We ran hybrid DFT (HSE06) on PdIn2Sn2 in #141 and found that its calculated E_gap is 0.00 eV.